Calculated properties

transition-state theory on r²SCAN+rVV10 gives the reaction Si-O + NH3 → Si-NH2 + H-O of one molecule with one Si-O bond in Si22C22O33H66 supercell representing low-k OSG (SiCOH) with one terminal methyl per Si (single typical site: bond length 1.63 Å, Si under attack with 3 O and 1 C neighbors, departing O with 2 Si neighbors and a bond angle of 148°) (remark: not checked against measurements; the glass is a bond-switching model; may be several orders of magnitude too high; no tunnelling or back reaction) a log10 of the rate constant in s⁻¹ from the pre-reaction complex at 25 °C of -15.9 and a log10 per-bond rate (s⁻¹, equilibrated with 1 bar of gas, 25 °C) of -22.6.
transition-state theory on r²SCAN+rVV10 predicts that the reaction Si-C + HF → Si-F + H-C of one molecule with one Si-C bond in hybrid organosilica glass (SiCOH) with CH2 substituted for one in four bridging oxygens (simulation cell Si32C16O48H32) (scissile bond of 1.85 Å chosen to give a low-energy transition structure, attacked Si center bearing 2 O and 2 C, departing C bearing 2 H and 2 Si, angled 107°, 108° and 120° from that bond) (remark: not checked against measurements; the glass is a bond-switching model; may be several orders of magnitude too high; no tunnelling or back reaction) has a log10 of the rate constant in s⁻¹ from the pre-reaction complex at 25 °C of -13.5 and a log10 per-bond rate (s⁻¹, equilibrated with 1 bar of gas, 25 °C) of -13.6.
rev-vdW-DF2 + harmonic transition-state theory predicts that outward diffusion of C at the Si-terminated C54-TiSi2(111) surface (axes a < b < c, 1.5 C atoms/nm², from its most stable site up to 2.15 Å deep to that on the surface) (remark: not checked against measurements; the clean surface is partly reconstructed; a host atom moved far off its site) has a log₁₀[k(200 °C)/s⁻¹] of 7.1, a log₁₀[k(300 °C)/s⁻¹] of 8.1 and a log₁₀[k(400 °C)/s⁻¹] of 8.8.
rev-vdW-DF2 + harmonic transition-state theory predicts that Cl migration (outward) at RuAl(100) (Al termination) (1.4 Cl atoms/nm², from the lowest-energy site at a depth of 2.15–4.3 Å to the lowest-energy site within 2.15 Å below the surface) (remark: not checked against measurements; the saddle leads to a state with a displaced host atom) has a log₁₀[k(200 °C)/s⁻¹] of 5.6, a log₁₀[k(300 °C)/s⁻¹] of 6.9 and a log₁₀[k(400 °C)/s⁻¹] of 7.8.